PBEsol gives orthorhombic HfGe3O8 (Cmmm) a calculated minimum direct band gap of 1.853 eV.

PET-MAD-S 1.6 (machine-learned potential) gives MoTa2W3 (Amm2) a formation energy of -0.10 eV per atom.